Relaxed structures from a DFT study of Ga on Si's site near the interface of Si3N4 on the polar faces of Al0.25Ga0.75N

They can include metastable forms and reference structures, such as a clean host or a free molecule. Learned potentials proposed many of the starting structures, and made any amorphous part.

A periodic cell (Al40Ga111H42N292Si99, charge -1), relaxed in HSE06:
584
Lattice="11.0371 11.4701 0 -11.9201 11.4701 0 -0.3003 -0.2072 23.7841" pbc="T T T"
H -4.182 10.313 0.017
H 7.294 10.32 0.018
N 0.039 6.632 0.534
N -1.721 12.675 0.475
N 9.758 12.673 0.473
N -0.402 18.106 0.535
N -2.304 4.411 0.678
N -2.747 15.883 0.676
N 0.752 3.523 0.834
N 2.124 8.901 0.842
N -0.915 9.684 0.824
N -7.173 11.078 0.766
N 4.308 11.077 0.773
N -4.927 13.451 0.797
N 6.551 13.453 0.801
N -8.087 14.187 0.827
N 3.391 14.189 0.835
N 0.31 14.997 0.837
N -5.829 16.498 0.761
N 5.653 16.501 0.77
N 1.683 20.372 0.844
N -1.356 21.154 0.826
N -3.172 7.374 0.918
N -6.233 8.044 0.914
N 5.245 8.043 0.911
N -3.614 18.845 0.917
N 3.1 5.807 0.96
N -4.007 10.421 1.004
N 7.472 10.423 1.004
N -10.283 11.887 0.956
N 1.196 11.889 0.956
N 2.66 17.279 0.963
Ga -3.176 13.971 1.242
Ga 8.303 13.97 1.243
Ga -1.338 7.86 1.331
Al -2.227 10.972 1.316
Al 9.252 10.972 1.317
Ga -1.779 19.33 1.333
Al 0.406 1.68 1.354
Ga -0.526 4.873 1.393
Ga -3.641 5.576 1.445
Al 4.765 6.269 1.449
Ga 1.788 7.052 1.371
Al 0.839 10.192 1.42
Ga -5.381 11.745 1.419
Ga 6.098 11.747 1.422
Ga -8.556 12.366 1.431
Ga 2.923 12.366 1.433
Al -0.034 13.152 1.355
Ga -6.232 14.662 1.392
Ga 5.247 14.664 1.397
Ga -0.969 16.346 1.393
Ga -4.086 17.046 1.44
Ga 1.347 18.523 1.374
Al 0.398 21.661 1.422
Ga 2.58 4.095 1.453
Ga -4.49 8.632 1.544
Ga 6.989 8.633 1.541
Ga -7.577 9.332 1.494
Ga 3.902 9.33 1.492
Ga 2.138 15.568 1.458
Al 4.324 17.741 1.456
N -2.251 10.938 3.231
N 9.228 10.938 3.234
N -3.128 13.987 3.249
N 0.358 1.756 3.27
N -2.686 2.516 3.252
N -0.515 4.845 3.305
N -1.377 7.841 3.29
N 0.861 10.075 3.325
N -0.083 13.228 3.269
N -0.957 16.318 3.306
N -1.817 19.312 3.292
N 0.42 21.545 3.329
N 2.575 4.052 3.399
N -3.651 5.548 3.367
N -6.651 6.329 3.375
N 4.828 6.328 3.368
N 1.732 7.111 3.366
N 6.95 8.614 3.448
N -7.58 9.321 3.418
N 3.898 9.32 3.416
N -5.393 11.675 3.366
N 6.087 11.676 3.368
N -8.426 12.424 3.378
N 3.053 12.426 3.379
N -6.258 14.791 3.351
N 5.221 14.793 3.356
N 2.134 15.526 3.404
N -4.094 17.017 3.363
N 1.292 18.583 3.37
N -4.53 8.613 3.451
Al 3.042 5.827 3.913
Ga -0.933 9.647 3.928
Ga -10.232 11.917 3.915
Ga 1.246 11.917 3.913
Ga -1.822 12.713 3.939
Ga 9.657 12.712 3.941
Ga -4.922 13.482 3.926
Ga 6.557 13.483 3.928
Ga -2.717 15.756 3.95
Al 2.6 17.3 3.921
Ga -1.373 21.117 3.931
Ga 0.803 3.52 3.962
Ga -2.275 4.286 3.951
Ga -0.035 6.607 3.988
Ga -3.148 7.342 3.979
Al -6.262 8.079 4.016
Al 5.217 8.076 4.009
Al 2.139 8.852 3.993
Ga -4.025 10.435 3.969
Ga 7.454 10.434 3.968
Ga -7.132 11.143 4.034
Ga 4.345 11.143 4.03
Ga -8.016 14.224 3.985
Ga 3.462 14.226 3.987
Ga 0.362 14.992 3.964
Al -5.831 16.524 3.971
Al 5.648 16.526 3.976
Ga -0.474 18.078 3.992
Ga -3.589 18.811 3.976
Al 1.699 20.323 3.997
N 3.001 5.836 5.837
N 2.559 17.311 5.847
N -1.382 1.224 5.892
N 0.774 3.541 5.915
N -2.228 4.297 5.9
N -0.035 6.554 5.935
N -3.144 7.358 5.913
N -6.285 8.127 5.893
N 5.195 8.123 5.885
N -9.313 8.849 5.897
N 2.165 8.847 5.891
N -0.945 9.648 5.875
N -4.056 10.453 5.917
N 7.423 10.452 5.918
N -10.226 11.928 5.887
N 1.253 11.929 5.884
N -1.824 12.695 5.887
N -4.931 13.425 5.896
N 6.546 13.426 5.899
N -8.024 14.216 5.925
N 3.454 14.219 5.926
N 0.333 15.013 5.916
N -2.667 15.766 5.898
N -5.811 16.508 5.854
N 5.666 16.511 5.86
N -0.472 18.026 5.94
N -3.584 18.827 5.91
N -1.385 21.119 5.88
N -7.109 11.126 5.982
N 4.37 11.127 5.977
Ga -2.718 2.495 6.514
Ga 2.57 4.046 6.518
Al -0.497 4.798 6.522
Ga -3.605 5.556 6.5
Ga -6.704 6.318 6.518
Ga 4.774 6.315 6.51
Al 1.721 7.084 6.478
Ga -1.366 7.873 6.534
Ga -4.502 8.644 6.51
Ga 6.976 8.64 6.502
Al -7.582 9.362 6.524
Al 3.898 9.361 6.512
Ga -10.646 10.143 6.546
Ga 0.829 10.143 6.542
Ga -2.268 10.915 6.545
Ga 9.21 10.914 6.544
Al -5.37 11.68 6.534
Al 6.106 11.68 6.53
Ga -3.157 13.963 6.515
Ga -6.25 14.723 6.532
Ga 5.226 14.726 6.535
Ga 2.127 15.519 6.522
Al -0.937 16.268 6.523
Ga -4.046 17.023 6.497
Al 1.282 18.561 6.492
Ga -1.807 19.34 6.533
Ga 0.385 1.735 6.555
Ga -8.466 12.431 6.562
Ga 3.012 12.431 6.558
Ga -0.059 13.205 6.555
N -0.49 4.783 8.416
N -3.653 5.549 8.434
N 1.724 7.074 8.36
N 6.947 8.621 8.444
N -7.555 9.325 8.412
N 3.93 9.323 8.395
N -5.382 11.682 8.434
N 6.094 11.682 8.433
N -0.929 16.257 8.416
N -4.093 17.018 8.429
N 1.286 18.561 8.38
N 0.413 1.696 8.522
N -2.725 2.497 8.454
N 2.611 3.998 8.476
N -6.652 6.311 8.475
N 4.827 6.307 8.466
N -1.374 7.907 8.471
N -4.532 8.625 8.451
N -10.634 10.184 8.515
N 0.843 10.182 8.506
N -2.27 10.912 8.487
N 9.209 10.91 8.494
N -8.498 12.465 8.52
N 2.985 12.466 8.515
N -0.027 13.167 8.518
N -3.162 13.965 8.453
N -6.288 14.747 8.487
N 5.189 14.75 8.491
N 2.17 15.474 8.48
N -1.814 19.376 8.472
Ga -2.282 4.305 9.031
Ga -0.041 6.598 9.02
Ga -3.164 7.358 9.02
Al -6.254 8.086 9.032
Al 5.223 8.082 9.022
Ga -2.721 15.772 9.031
Al -5.813 16.495 9.049
Ga -0.48 18.067 9.026
Ga -3.606 18.823 9.015
Ga -1.393 1.231 9.109
Ga 0.843 3.51 9.129
Al -5.373 5.029 9.056
Ga 3.022 5.805 9.085
Ga 2.158 8.839 9.075
Ga -9.323 8.853 9.11
Ga -4.047 10.41 9.104
Ga 7.424 10.403 9.086
Ga -7.164 11.131 9.068
Ga 4.307 11.124 9.061
Ga -1.833 12.695 9.125
Ga -4.937 13.462 9.1
Ga 6.536 13.463 9.095
Al -8.021 14.22 9.102
Al 3.454 14.222 9.104
Ga 0.4 14.98 9.131
Ga 2.58 17.279 9.094
Ga -0.928 9.697 9.201
Al -10.205 11.918 9.162
Al 1.275 11.918 9.15
Ga -1.362 21.159 9.19
N -5.352 4.994 10.949
N -0.025 6.63 10.941
N -3.136 7.375 10.927
N -6.268 8.079 10.918
N 5.214 8.074 10.905
N -2.726 15.777 10.949
N -5.791 16.461 10.939
N -0.459 18.108 10.947
N -3.577 18.847 10.92
N -2.288 4.306 10.954
N 2.967 5.824 11.03
N 2.189 8.763 11.012
N 7.425 10.406 11.049
N -7.215 11.044 11.001
N 4.261 11.033 11
N -8.018 14.225 10.999
N 3.458 14.227 11.002
N 2.523 17.306 11.039
N -1.417 1.29 11.052
N 0.817 3.489 11.124
N -9.301 8.802 11.076
N -4.048 10.409 11.055
N -10.246 11.913 11.075
N 1.248 11.914 11.058
N -1.846 12.761 11.056
N -4.881 13.445 11.066
N 6.59 13.443 11.065
N 0.379 14.965 11.122
N -0.931 9.755 11.201
N -1.367 21.22 11.206
Ga -0.514 4.858 11.525
Ga -0.955 16.329 11.529
Al 0.351 1.7 11.642
Al -2.699 2.573 11.581
Ga -3.619 5.618 11.585
Ga -6.697 6.267 11.563
Ga 4.784 6.261 11.554
Ga -1.378 7.907 11.6
Ga -4.493 8.599 11.564
Ga 6.979 8.586 11.562
Al 3.912 9.245 11.594
Al -7.55 9.264 11.601
Ga -5.452 11.633 11.617
Ga 6.013 11.628 11.597
Al -0.084 13.166 11.638
Al -3.128 14.038 11.592
Ga -6.251 14.688 11.632
Ga 5.22 14.692 11.634
Ga -4.059 17.082 11.579
Ga -1.824 19.364 11.602
Al 1.666 7.056 11.656
Ga -8.455 12.425 11.706
Ga 3.022 12.419 11.702
Al 1.227 18.538 11.677
Ga 2.607 4.045 11.781
Ga 0.955 10.086 11.798
Ga 9.125 11.021 11.753
Ga 2.159 15.52 11.787
Ga -10.538 10.114 11.862
Ga -2.363 11.045 11.871
H 0.234 1.504 13.222
H -0.15 12.979 13.218
H -8.316 12.571 13.279
H 3.26 12.6 13.285
N -2.547 2.943 13.388
N 5.027 6.078 13.45
N -4.501 8.267 13.45
N 6.984 8.275 13.45
N -5.883 11.479 13.438
N 5.64 11.494 13.43
N -2.97 14.43 13.389
N -1.133 16.685 13.446
N -0.688 5.19 13.453
N -3.399 5.769 13.501
N -6.473 6.099 13.46
N 1.394 7.117 13.539
N -1.482 7.812 13.497
N 4.096 8.639 13.53
N -3.844 17.248 13.488
N 0.949 18.628 13.548
N -1.929 19.295 13.496
N -7.422 8.686 13.554
N 1.714 9.789 13.589
N 2.949 4.272 13.658
N -2.963 11.527 13.723
N -6.354 14.597 13.735
N 5.118 14.605 13.737
N 2.502 15.746 13.666
N -9.91 9.833 13.814
N 8.566 11.475 13.812
H -0.022 4.527 13.874
Si -2.329 4.562 13.931
H -7.207 9.624 13.932
H 4.28 9.578 13.913
H -5.381 14.847 13.947
Si -2.775 16.043 13.932
H -0.473 16.017 13.882
Si -3.081 7.413 14.006
Si -5.991 7.61 14.042
Si 5.504 7.589 14.037
H 6.09 14.852 13.953
Si -3.522 18.884 14.004
Si -0.211 6.831 14.111
Si -0.66 18.313 14.112
Si -7.367 16.106 14.214
Si 4.1 16.119 14.223
H 0.45 2.648 14.309
Si 2.403 8.333 14.252
H -0.003 14.146 14.32
Si 1.942 19.82 14.312
H 9.304 10.982 14.362
Si -4.501 11.201 14.437
Si 6.94 11.197 14.492
Si -6.283 12.815 14.477
Si 5.141 12.819 14.463
Si -3.065 13.135 14.509
Si 8.387 13.196 14.573
N 0.553 3.389 15.012
Ga 0.977 10.636 14.957
N 0.085 14.916 14.992
Si 2.173 3.908 15.124
H -1.746 10.466 15.126
Si -10.579 10.609 15.109
Si 1.718 15.378 15.131
N -4.656 12.859 15.156
N 6.807 12.86 15.155
N -10.394 12.28 15.385
N 1.009 12.416 15.464
N -1.245 22.127 15.532
N -2.276 4.319 15.6
N -0.881 10.669 15.614
N -2.727 15.829 15.601
N -3.004 7.882 15.712
N -8.557 14.221 15.716
N 2.922 14.226 15.726
N -3.461 19.334 15.713
N -1.383 1.841 15.768
N -5.785 7.657 15.754
N 5.684 7.651 15.753
N -4.889 10.192 15.767
N 6.572 10.183 15.79
N -7.262 11.956 15.784
N 4.19 11.954 15.781
N -1.845 13.328 15.77
N -0.388 6.794 15.868
N -7.222 16.308 15.947
N -0.831 18.267 15.867
Si -0.863 3.462 16.027
N -8.668 8.054 16.005
N 2.798 8.086 15.974
Si -1.331 14.947 16.016
N 4.258 16.313 15.955
Si -0.097 0.814 16.134
Si -8.894 12.658 16.147
H -2.433 5.114 16.202
Si -0.558 12.327 16.179
Si 2.533 12.677 16.182
H -2.866 16.631 16.197
N 1.942 5.259 16.252
Si -4.446 8.611 16.279
Si 7.024 8.593 16.288
N 1.5 16.73 16.264
Si -7.102 7.938 16.745
Si 4.353 7.943 16.726
N -10.193 10.028 16.748
Si -2.118 19.062 16.745
Si -1.668 7.596 16.754
Si -6.199 10.875 16.76
Si 5.248 10.872 16.776
Si -7.389 14.82 16.844
N 1.304 10.103 16.853
H -5.508 13.534 16.918
H 5.962 13.529 16.926
Si 4.087 14.823 16.852
Si 0.49 5.759 17.007
Si 0.041 17.223 17.006
Si 3.436 5.4 17.051
Si 2.994 16.873 17.06
Si -0.317 10.218 17.214
Si -0.805 21.676 17.15
Si -8.963 9.17 17.441
N -7.231 9.584 17.375
N 4.245 9.574 17.39
N -0.414 4.221 17.468
Si 2.503 9.184 17.46
N -0.867 15.689 17.468
N -6.228 13.841 17.58
N 5.247 13.841 17.588
H -4.668 6.058 17.694
H -5.117 17.537 17.699
N -1.172 8.926 17.801
N -9.333 12.837 17.793
N 2.182 12.839 17.842
N -1.621 20.393 17.789
N -0.147 0.321 17.86
N -2.077 6.443 17.944
N 4.034 6.717 17.942
N -0.597 11.81 17.896
N -2.524 17.915 17.944
N -4.398 8.78 18.001
N 7.082 8.775 18.005
N -5.072 11.598 18.031
N 6.396 11.597 18.032
N 3.61 18.184 17.953
N 3.494 4.016 18.064
N 3.059 15.493 18.077
H -9.893 12.102 18.194
H 1.611 12.104 18.226
N 0.604 6.751 18.445
N 0.156 18.222 18.442
H -3.162 13.618 18.496
H 8.304 13.622 18.52
Si -3.548 6.004 18.648
Si -3.994 17.476 18.648
Si -4.111 10.369 18.73
Si 7.362 10.367 18.727
Si -9.252 14.212 18.797
Si 2.234 14.224 18.82
Si -1.417 3.899 18.906
Si -1.864 15.368 18.908
N -1.831 2.218 18.98
Si -6.007 12.757 19.002
Si 5.467 12.758 19.01
N -2.286 13.69 19.006
N -3.125 4.441 19.2
Si -0.91 6.523 19.229
N 2.129 8.836 19.214
N -9.37 8.853 19.181
N -3.57 15.913 19.197
Si -1.357 17.993 19.227
Si -1.117 0.691 19.274
Si -1.567 12.166 19.295
N -2.509 10.677 19.373
N 8.972 10.681 19.353
Si -1.376 9.303 19.498
Si -1.815 20.776 19.485
Si -4.982 8.135 19.561
Si 6.497 8.133 19.564
Si 4.266 6.29 19.662
Si 3.827 17.759 19.671
N 1.29 3.038 19.822
Si 1.605 7.269 19.795
N -6.94 11.421 19.808
N 4.538 11.425 19.819
N 0.848 14.513 19.835
Si 1.157 18.744 19.784
N -0.55 4.987 19.935
N -0.997 16.46 19.936
N -8.124 13.782 19.994
N 3.352 13.792 20.025
N -6.501 16.388 20.026
N 4.98 16.389 20.039
N 2.56 5.861 20.131
N -3.984 6.872 20.097
N -6.587 7.936 20.119
N 4.892 7.932 20.119
N 2.117 17.343 20.129
N -4.425 18.342 20.102
N -1.583 7.779 20.178
N -4.845 9.761 20.168
N 6.635 9.762 20.169
N -5.531 13.965 20.221
N 5.951 13.967 20.227
N -2.026 19.255 20.171
Si -4.377 4.068 20.294
Si -4.82 15.534 20.289
N -0.025 9.895 20.442
Si -9.761 10.07 20.418
Si 1.722 10.063 20.431
N -9.782 11.796 20.359
N 1.697 11.792 20.381
N -0.469 21.368 20.435
Si 1.123 4.665 20.467
Si 0.675 16.14 20.471
Si -6.696 9.751 20.646
Si -7.031 14.85 20.608
Si 4.454 14.851 20.627
Si 4.782 9.75 20.652
Si -8.15 12.215 20.651
Si 3.328 12.218 20.664
Si 1.127 1.607 20.902
Si 0.686 13.077 20.912
N -0.491 0.941 20.997
H -0.38 10.711 20.953
N -0.933 12.411 21.012
H -0.825 22.18 20.951
Si -2.793 7.378 21.32
Si -3.232 18.853 21.318
H -0.297 19.699 21.349
N 0.694 7.365 21.408
H 0.151 8.226 21.356
N 0.251 18.842 21.402
N -8.338 9.896 21.514
N 3.146 9.895 21.529
Si -4.219 10.097 21.764
Si 7.261 10.097 21.765
N -4.131 4.33 22.035
N -3.547 11.75 22.027
N 7.933 11.752 22.019
N -4.573 15.798 22.031
N 0.769 4.831 22.183
N -1.939 6.033 22.216
N -3.287 8.745 22.177
N 8.199 8.749 22.177
N 0.327 16.307 22.186
N -2.38 17.508 22.215
N -5.949 10.157 22.251
N 5.535 10.156 22.256
H 7.127 12.3 22.335
N -7.854 12.415 22.33
N 3.63 12.417 22.343
N -7.411 15.12 22.268
N 4.074 15.123 22.284
Si -1.667 1.258 22.374
N 1.666 2.302 22.392
N -1.372 3.037 22.384
H -6.01 6.149 22.403
H 5.466 6.144 22.394
H -4.352 12.296 22.35
Si -2.109 12.729 22.382
N 1.226 13.776 22.401
N -1.813 14.51 22.387
Si -0.172 6.241 22.493
Si -0.614 17.717 22.493
Si -2.522 4.408 22.689
Si -2.964 15.881 22.686
Si -7.429 10.833 22.8
Si 4.056 10.833 22.807
Si -6.156 16.223 22.79
Si 5.326 16.228 22.799
Si 0.367 3.351 22.894
Si -8.499 13.888 22.889
Si 2.981 13.89 22.897
Si -0.074 14.826 22.898
H 1.893 8.682 23.606
H -1.263 9.459 23.586
H 1.45 20.153 23.609
H -1.705 20.928 23.588
H -3.527 7.329 23.693
H -6.503 7.887 23.679
H 4.975 7.887 23.676
H -3.965 18.8 23.692
